compound; system; functional; remark; result
aqueous-phase hydrolytic Si–Cl bond scission facilitated by HF in the Si(SiH3)3–Cl cluster representing a halogen-etched Si surface; 3 further explicit waters, etchant at 1 mol/L, associative path; DLPNO-CCSD(T)/CBS//B3LYP-D4 plus ωB97M-V/SMD solvation; "this method missed its lab check; the vibrations don't confirm a saddle"; Gibbs energy of the first transition state relative to the separated reactants (Si-O forms, 25 °C) 43.4 kJ/mol
hydrolytic cleavage of the silicon–germanium bond of the SiGe model compound Si(GeH3)3-GeH3 by H2O in an aqueous medium; 3 further explicit waters, in pure water, direct path with no adduct; LC-ωPBE-D3(BJ)/SMD//B3LYP-D4; "this method missed its lab check; no saddle was found, so a constrained structure stands in for it"; Gibbs energy of the first transition state relative to the separated reactants (Si-O forms, Si-Ge breaks and H transfer, 25 °C) 155.2 kJ/mol
aqueous silicon–hydrogen bond oxidation in the Si(GeH3)(SiH3)(OH)–H cluster model of SiGe with H2O2 as the oxidant; 3 further explicit waters, etchant at 1 mol/L, multistep oxidation; r²SCAN-D4/SMD//B3LYP-D4; "this method missed its lab check; in ωB97M-V/SMD it lies below a neighboring minimum, so is no barrier from that side"; Gibbs energy of the first transition state relative to the separated reactants (Si-O forms and H transfer, 25 °C) 56.0 kJ/mol
H3PO4-assisted Si-O hydrolysis step in aqueous etching of SiO2 (modeled by the Si(OH)3-OSi(OH)F2 cluster); 3 further explicit waters, etchant at 1 mol/L, associative path; LC-ωPBE-D3(BJ)/SMD//B3LYP-D4; "this method missed its lab check; in ωB97M-V/SMD it lies below a neighboring minimum, so is no barrier from that side"; "Gibbs energy of the first transition state relative to the separated reactants (Si-O forms, 25 °C) 40.8 kJ/mol; Gibbs energy of the second transition state relative to the separated reactants (H transfer, 25 °C) 67.4 kJ/mol; Gibbs energy of the third transition state relative to the separated reactants (Si-O breaks and H transfer, 25 °C) 63.5 kJ/mol"